Calculated properties

crystal & system & method & remark & mass-weighted atomic displacement between the relaxed -1 and -2 charge states [amu^½ Å] & largest atom displacement on changing charge state, -1/-2 [Å] \\
\hline
baddeleyite-type HfO2 & palladium dopant on a hafnium site, total magnetic moment 1 μB for q = -1 and 0 μB for q = -2, metastable configuration at q = -2 & r2SCAN meta-GGA & a lower electronic state was found & 2.41 & 0.24 \\